DFT results

β-silicon nitride (space group P6$_3$/m, No. 176), tin incorporated on the silicon sublattice (SnSi), defect charge of 0 / r2SCAN meta-GGA (remark: such values missed their lab check) / initial-state ΔE$_B$(N 1s), defective minus perfect crystal, for a single atom 2.0 Å from the defect centre (lower signed value of 2 site types there) -0.20 eV / initial-state N 1s core-level binding energy shift relative to the pristine crystal, averaged over 3 atoms at 2.0 Å from the defect center (higher value of 2 inequivalent site types at that distance) -0.12 eV / N 1s binding energy shift relative to defect-free bulk in the initial-state approximation (single atom 3.0 Å from the defect centre) 0.34 eV / N 1s binding energy shift relative to defect-free bulk in the initial-state approximation (single atom 3.3 Å from the defect centre) 0.18 eV / average change in nitrogen 1s binding energy from its perfect-crystal value for 2 atoms 3.4 Å from the defect center (initial-state approximation) 0.15 eV
low-density amorphous SiO$_2$, one triplet O2 molecule, at the transition state in the bottleneck of one cell, centered 3.41 Å from the nearest atom of the unperturbed glass, shortest contact O···O 3.04 Å / r2SCAN+rVV10 (remark: the glass is a bond-switching model; the search can miss sites where the gas takes an electron or reacts; the top is approximate, as no saddle converged) / molecular Bader charge 0.00 e / molecular spin moment ratio μ$_{mol}$/μ$_{free}$ 1 / intramolecular bond distance 1.224 Å / maximum atomic displacement of the glass 0.03 Å / E$_{strain}$ (glass) 0.00 eV
bare Ru(0001), band of the antisymmetric C-H stretch of CH3 bonded to N (the lower in wavenumber of 2 such; 4 modes per cell) at the reacting site after the step Hf(NMe2)4 → Hf(NMe2)3* + NMe2*, 1.0 nm² cell / rev-vdW-DF2 (remark: the product may have lower forms) / mean bond length ⟨r⟩ of the stretching bonds 1.112 Å
amorphous Al2O3 with 7.2 OH per nm², reaction [C5H7O2]* + WCl5 → Cl* + [C5H7O2]WCl4* at a full inhibitor layer of acetylacetone (enol) (bound by Hacac + OH* → C5H7O2* + H2O; 3.6 per nm²), less one molecule per cell,, 1.11 nm² cell, gas at 10 Pa / transition-state theory on rev-vdW-DF2//r2SCAN+rVV10 (remark: not checked against measurements; a surface atom is drawn up, over an unknown barrier; from a constrained structure, not a true saddle; includes a rearrangement of the surface; one patch of a glass that a learned potential made; the product can fall back, so it assumes a further step that takes 1 s; the slab has a lower form; with estimated vibrations) / log10 of the site-normalized net reaction rate in s⁻¹ at 250 °C, with competing channels neglected -4.4 / log10 of the site-normalized net reaction rate in s⁻¹ at 400 °C, with competing channels neglected -6.6 / log10 of the site-normalized net reaction rate in s⁻¹ at 550 °C, with competing channels neglected -8.0
InGaZnO$_4$ in the amorphous state, O atom (of a hydroxyl; neighbours Ga at 1.89 Å (which has 4 O), Zn at 2.03 Å (4 O); H at 0.984 Å; 0.98 Å from the defect) at interstitial H (charge +1; as a hydroxyl; nearest metals Ga at 2.3 Å, Ga at 2.4 Å, Zn at 2.6 Å, Zn at 2.6 Å and Ga at 2.9 Å) / r2SCAN with a full core hole (remark: such values missed their lab check; a learned potential made the glass) / O K-edge XAS onset shift vs. the same atom in the defect-free structure 1.52 eV / ΔE$_{centroid}$ (O K-edge XAS, relative to the same atom without the defect) 0.68 eV
monoclinic hafnium oxide, hydrogen interstitial defect (H$_\text{i}$), μ$_{tot}$(q = +1) = 0 μB, μ$_{tot}$(q = 0) = 1 μB, q = 0 in a metastable atomic configuration / HISS + one-dimensional multiphonon theory with HSE06 coupling (remark: one charge is never the lowest (negative U); from an extrapolated curve; near or past the s-wave limit, so it only shows fast capture; such values missed their lab check badly, and real capture can be far faster) / direct multiphonon electron capture cross-section at 300 K, charge state +1 5.9e-14 cm²
[Cd(H$_2$O)$_7$]2+ (solvent: water), capped trigonal prismatic, singlet / B3LYP-D4/C-PCM with 12 explicit outer waters / average cadmium–water bond length 2.422 Å / mean H-bond count with outer waters (solute as donor) 13.5 / average number of hydrogen bonds accepted from outer-sphere water molecules 3.5
C$_2$H$_2$ on oxygen-covered, Al-terminated θ-CuAl$_2$(001) (O coverage 13.7 nm⁻²), slab cell with a surface area of 1.46 nm² / rev-vdW-DF2 (remark: the surface itself rearranges; the layer rearranges into a lower form than its reference; an adsorbed state may be short-lived; the layer has a lower arrangement that the search missed; may include a further rebuilding of the surface) / q$_{Bader}$(ads) -1.52 e / adsorption-induced work function change -0.27 eV / harmonic ν$_{max}$ of the adsorbate 2973 cm-1
rutile TiO$_2$ supercell (8 formula units) containing 1 oxygen vacancy and 2 Al substituting for Ti, lowest-energy config. found, (001) film, ε$_{biaxial}$ = -2%, SG Cm, ideal rutile axes a ≤ b / r2SCAN+rVV10 (remark: not checked against measurements; undoped rutile TiO2 comes out much too soft; includes local shifts around the defects) / average polar displacement of Ti along a 0.029 Å / mean polar off-centring of titanium along the b axis 0.029 Å / average polar displacement of Ti along c 0.046 Å / ionic polarization P$_{ion}$ (nominal charges) 11.0 μC cm⁻²
zinc-blende InP (space group F-43m), vacancy of In next to a vacancy of P, charge +1, spin 1/2, about Cs symmetry, nucleus: In with 4 P at 2.52 to 2.62 Å, 6.36 Å from the atom with the most spin, mean of 2 alike / HSE06 hybrid DFT / Voronoi spin population of the atom 0.007 electrons / s-orbital spin population in the atom's PAW sphere 0.002 electrons / spin-up minus spin-down p occupation in the atom's PAW sphere 0.006 electrons / integrated d spin density inside the atomic PAW sphere 0.001 electrons
Ge + Rh system (two neutral atoms in free space), pair energy minus the sum of the isolated-atom energies, lowest state found / scalar-relativistic LDA (remark: not checked against measurements) / interaction energy ΔE$_{int}$ at 0.3 Å 8974.8 eV / interaction energy ΔE$_{int}$ at 0.35 Å 5992.0 eV / interaction energy ΔE$_{int}$ at 0.4 Å 4167.9 eV / interaction energy ΔE$_{int}$ at 0.45 Å 3012.4 eV / interaction energy ΔE$_{int}$ at 0.5 Å 2161.5 eV / interaction energy ΔE$_{int}$ at 0.6 Å 1135.7 eV
gaseous AsBr⁺, doublet, cation of: arsenic monobromide / ωB97X-D3(BJ) / q$_{Hirshfeld}$(As) 0.71 e / q$_{Hirshfeld}$(Br) 0.29 e / Hirshfeld spin on As 0.85 / Hirshfeld spin on Br 0.15
2H-tungsten diselenide, nitrogen-tantalum pair (NSe–TaW), 2H polytype, at the measured lattice, charge -1, Cs symmetry, local vibrational mode: the 2nd highest of 4 / RPBE / harmonic wavenumber ν̃ 566 cm-1
gas-phase dissociative ionization e⁻ + Ru(acac)(CO) → Ru(acac)⁺ + CO + 2 e⁻, acac: acetylacetonato / B2GP-PLYP-D3(BJ)//ωB97X-D3(BJ) (remark: not checked against measurements) / thermochemical threshold at 0 K 9.18 eV
gaseous [CuH]2, name: copper monohydride dimer / ωB97M-V//ωB97X-D3(BJ) / Cu 4s AO contribution to the excess-electron MO (optimized anion) 71 % / H 1s AO contribution to the excess-electron MO (optimized anion) 14 % / fraction of the excess-electron orbital not spanned by the occupied free-atom shells at the anion equilibrium geometry 11 % / RMS radius of the excess-electron orbital in the relaxed anion 2.3 Å
elementary step MoO(OH)Cl* → MoO(OH)* + Cl* on β-Mo$_2$N(001) (Mo/N termination) / harmonic transition-state theory on r2SCAN+rVV10//rev-vdW-DF2 (remark: the same calculation in rev-vdW-DF2 missed its lab check on barriers) / log10 of the rate constant of the forward reaction in s⁻¹ at 200 °C 10.2 / log10 of the rate constant of the forward reaction in s⁻¹ at 300 °C 10.6 / log10 of the rate constant of the forward reaction in s⁻¹ at 400 °C 10.9 / 300 °C reverse rate constant per site at unit coverages, log10(k/s⁻¹) 8.5
InP (F-43m) with Ge on 3.12% of the In sites (6.1×10²⁰ cm⁻³), periodic array of neutral dopants, at the undoped r2SCAN+rVV10 lattice, no spin-orbit coupling / TASK on r2SCAN geometries (remark: not checked against measurements) / calculated band gap of the pristine host 1.835 eV
atomic F adsorbed on bare 4H-SiC(11-20), adsorbate loading of 0.93 per nm² / RPBE-D3//r2SCAN+rVV10 (remark: the same calculation in r2SCAN+rVV10 missed its lab check) / electronic adsorption energy ΔE$_{ads}$, exothermic negative -5.11 eV / energy of adsorption from half an isolated F$_2$ molecule -4.13 eV
conversion of adsorbed CHC(O)CHC(C)O and adsorbed oxygen into adsorbed CC(O)CHC(C)O and adsorbed OH on Mo(111) / rev-vdW-DF2 (remark: not checked against measurements) / surface reaction energy ΔE, each adsorbate in its own cell 0.72 eV
H-covered Si(111) with one adatom bound to each topmost Si, etch step (*Si)SiH2Cl + HCl(g) → *SiH + SiH2Cl2(g) (HCl breaking the last Si-Si back bond), A$_{cell}$ = 1.15 nm² / HSE06-D3(BJ)//r2SCAN+rVV10 (remark: its k-points omit Γ, so the gap may be too wide) / calculated thin-slab energy gap before the reaction step, taking surface states into account 1.85 eV / E$_{HOMO}$ − E$_{vac}$ of the slab before reaction -5.50 eV / vacuum-aligned LUMO level of the starting slab -3.65 eV / calculated E$_{gap}$ (thin slab, incl. surface states, TS) 1.86 eV / calculated post-step slab gap (thin slab, incl. surface states, free of gaseous products) 1.85 eV / vacuum-referenced energy of the slab's highest occupied state after reaction and desorption of any volatile product -5.27 eV
Pca2_1 ZrO$_2$ (100) slab in vacuum (6 cation layers), polar axis [001], replacements of 3 O by 2 N, 1 per side per 26 Å² cell / HSE06 on r2SCAN+rVV10 geometries (remark: not checked against measurements) / γ$_{surf}$ (mean of both faces, relative to the crystal and free NH3 and H2O at 0 K) 4.77 J/m^2 / E$_{form}$ referenced to monoclinic P21/c bulk and free molecular NH$_3$ and H$_2$O at 0 K 1339.4 meV per cation / energy of the parent bulk crystal relative to the bulk monoclinic (P21/c) phase 62.7 meV per cation / formation energy from the clean slab per 2 N substituted for 3 O (NH$_3$ consumed, H$_2$O released, negative if exothermic) 5.454 eV / abs(E$_{vac}$(top face) − E$_{vac}$(bottom face)) 0.04 eV / shift in bulk-based ionization potential from the bare-slab value (averaged over both surfaces) -0.26 eV
gas-phase dissociative ionization e⁻ + Mo(NtBu)(OH) → Mo(OH)⁺ + NtBu + 2 e⁻ / B2GP-PLYP-D3(BJ)//ωB97X-D3(BJ) (remark: not checked against measurements) / thermochemical threshold at 0 K 12.66 eV
gas-phase ion-pair formation e⁻ + Nb(NtBu)F → Nb(NtBu)⁺ + F⁻ + e⁻ / r2SCAN-D4//ωB97X-D3(BJ) (remark: not checked against measurements) / thermochemical threshold at 0 K 9.18 eV
CH3CH(C)NCHCNC(CH2)CH2 adsorbed on Ni(111) / rev-vdW-DF2 (remark: this method missed its lab check) / energy of formation from CH$_4$(g), NH$_3$(g) and H$_2$(g) 8.77 eV
a-In–Ga–Zn–O with cation ratio In:Ga:Zn = 1:4:1, Ga atom (neighbours O at 1.84, 1.87 and 1.87 Å; nearest metal In at 3.03 Å; 1.81 Å from the defect) with the most spin in its sphere at an O vacancy (charge +1; the missing O was bonded to 2 Ga and 1 Zn; nearest metals Ga at 1.8 Å, Ga at 1.9 Å, Zn at 2.2 Å, Zn at 3.6 Å and Zn at 3.7 Å) / HSE06 on r2SCAN geometries (remark: a learned potential made the glass; this form is never the stable one in HSE06) / s-orbital spin population in the atom's PAW sphere 0.070 electrons / on-site p spin magnetisation within the PAW radius 0.086 electrons / d contribution to the atomic spin moment inside the PAW sphere 0.008 electrons
gas-phase oxidative addition Rh(C2H4)(acac) + HCl → RhH(C2H4)(acac)Cl, acac: acetylacetonate / PBE0-D3(BJ)//ωB97X-D3(BJ) (remark: the same calculation in ωB97M-V missed its lab check on transition metals' reaction enthalpies; a species has a lower, rearranged form) / ΔH$_{rxn}$ at 298 K -119.6 kJ mol⁻¹
amorphous indium-gallium oxide (1:2 In:Ga), Ga atom (bonded to 5 O; 3.31 Å from the defect) at interstitial H (charge -1; as H on metal; nearest metals Ga at 1.5 Å, Ga at 2.1 Å, In at 2.8 Å, Ga at 2.8 Å and In at 2.9 Å) / r2SCAN meta-GGA (remark: such values missed their lab check; a learned potential made the glass; usually not the lowest form at this charge; the sign means little, as η is near 1) / ⁷¹Ga C_Q 10.6 MHz / electric-field-gradient (EFG) asymmetry η 0.96
beta-gallium oxide, indium-hydrogen pair (In$_\text{Ga}$–H$_\text{i}$), charge +1, at a 6-fold site of Ga, C1 symmetry, local vibrational mode: the highest of 3, mainly a stretch of O-H / RPBE at r2SCAN's lattice (remark: rough, as the stretch pulls hard on its neighbours) / harmonic frequency calculated in the 80-atom host supercell with one k-point 2851 cm-1
reaction Co(tmeda)Cl2(g) + 3 SiH3N(CH3)2(g) → CoSi2(s) + tmeda(g) + 3 CH3NCH2(g) + SiCl2(g) + 6 H2(g), tmeda: tetramethylethylenediamine / rev-vdW-DF2 (remark: this method missed its lab check, putting depositions too far uphill) / electronic energy of reaction 3.06 eV / Gibbs reaction energy at 200 °C, all gases at 1 bar each -1.96 eV / Gibbs reaction energy at 300 °C, all gases at 1 bar each -2.82 eV / Gibbs reaction energy at 400 °C, all gases at 1 bar each -3.70 eV
gaseous Te(OtBu)2 / PBE0-D3(BJ) / r(Te-O) between the central atom and the ligand 1.945 Å / intrinsic atomic orbital (IAO) charge of the central Te atom 0.82 e / Q$_{Bader}$ of the central Te 1.11 e
zinc-blende boron nitride, tantalum interstitial defect (Ta$_\text{i}$) / r2SCAN with HSE06 band edges (remark: a lower state may be missing; not converged with the cell's size; an unsure finite-size correction; a charge may not be stable; such peaks were too low in GaN) / emission maximum assuming radiative electron capture by a center of charge +2 2.25 eV
one Pt atom on free-standing monolayer 1H-NbS2 with two S vacancies, one in each face and as close as they can be / r2SCAN+rVV10 on rev-vdW-DF2 geometries (remark: not checked against measurements; leaving the opening costs more; noisy, as this method makes the sheet falsely magnetic) / trans-sheet penetration energy barrier measured from the as-landed position 1.21 eV